formula; space group; case; method; remark; result
TiSnPt₂Se₈; P2/m, monoclinic; -; rVV10; -; "DOS within ~0.4 eV of E_F 0.325 states/eV per atom; Voigt–Reuss–Hill shear modulus 21.13 GPa; VRH Young's modulus 54.45 GPa; Hill-averaged Poisson ratio 0.289"
Hf₄Nb₄ZnIn; Cmmm, orthorhombic; -; LDA (VWN); -; DOS within ~0.4 eV of E_F 0.913 states/eV per atom
TaNbPt2Pd8; C2/m; -; r²SCAN; -; "DOS within ~0.4 eV of E_F 0.602 states/eV per atom; max. Γ phonon freq. (computed cell) 213.2 cm⁻¹; enthalpy of mixing ΔH_mix from the Cmmm end members NbPtPd₄ and TaPtPd₄ 0.064 meV/atom"
GaAl5N3As3; P3m1; -; PBEsol; -; "DOS within ~0.4 eV of E_F 0.116 states/eV per atom; Voigt–Reuss–Hill shear modulus 43.78 GPa; VRH Young's modulus 115.1 GPa; c11 154.4 GPa; c12 77.53 GPa; c13 66.53 GPa"
LuSbS₄; C2/c, monoclinic; -; PBEsol; doubtful: it relaxed to a cell whose proportions differ from the given one's by over 8%; "DOS within ~0.4 eV of E_F 0.254 states/eV per atom; Voigt–Reuss–Hill shear modulus 20.18 GPa; VRH Young's modulus 55.63 GPa; Hill-averaged Poisson ratio 0.378; polycrystalline longitudinal elastic wave velocity v_l 4.354 km s⁻¹; transverse wave speed c_T in a polycrystalline solid 1.927 km s⁻¹"
ordered Mg₂.₅Cd₀.₅Pt₂Au; I4/mmm, tetragonal; under an applied pressure of 15 GPa; HSEsol; doubtful; DOS within ~0.4 eV of E_F 0.188 states/eV per atom
ordered Ta₁.₅Nb₀.₅HfC₃; P3m1, trigonal; -; LDA; -; DOS within ~0.4 eV of E_F 0.291 states/eV per atom
Mg3Pd6Ag2Au; C2/m; +0.8% biaxial strain in the (001) plane; r²SCAN; -; "DOS within ~0.4 eV of E_F 0.325 states/eV per atom; strain energy 1.492 meV/atom; average of the two in-plane principal stresses (tension taken as positive) 1.852 GPa"
ordered Y₃Zn₂Al₀.₅Ga₀.₅; C2/m, monoclinic; -; r²SCAN; -; "DOS within ~0.4 eV of E_F 0.673 states/eV per atom; max. Γ phonon freq. (computed cell) 249.9 cm⁻¹; enthalpy of mixing ΔH_mix from the P3̄m1 end members Y₃Zn₂Ga and Y₃Zn₂Al -0.362 meV/atom"
MnCoNi₂Te₈; C2/m, monoclinic; -; BEEF-vdW; not the ground state; "DOS within ~0.4 eV of E_F 0.579 states/eV per atom; spin polarisation of the electronic states near the Fermi level -6.07 %; max. atomic spin moment m_s 3.008 μ_B; enthalpy of mixing ΔH_mix from the P2/m end members CoNiTe₄ and MnNiTe₄ 6.711 meV/atom"
MnFe₂Al₃; P4/mmm, tetragonal; -; WC; -; "DOS within ~0.4 eV of E_F 0.984 states/eV per atom; spin polarisation of the electronic states near the Fermi level -52.96 %; max. atomic spin moment m_s 2.138 μ_B"
Nb3WO8; Pm-3m; +2.4% uniaxial strain along [111], other dimensions held; r²SCAN-L; -; "DOS within ~0.4 eV of E_F 1.184 states/eV per atom; strain energy 5.700 meV/atom; uniaxial stress (tension positive) 8.048 GPa"
Ti₆SnPb; Amm2, orthorhombic; -; BEEF-vdW; -; "DOS within ~0.4 eV of E_F 1.268 states/eV per atom; enthalpy of mixing ΔH_mix from the Cmcm end members Ti₃Sn and Ti₃Pb 2.392 meV/atom"
Ca₂NiAuIn₄; Amm2, orthorhombic; -; optPBE-vdW; -; DOS within ~0.4 eV of E_F 0.447 states/eV per atom
BaMgGa₃; F222, orthorhombic; -; LDA; -; DOS within ~0.4 eV of E_F 0.349 states/eV per atom
Rh₂PdAuNi₄Ge₄; I4mm, tetragonal; (001) plane strained biaxially by -0.8%; r²SCAN+SOC; -; "DOS within ~0.4 eV of E_F 0.290 states/eV per atom; strain energy 1.430 meV/atom; average of the two in-plane principal stresses (tension taken as positive) -2.134 GPa"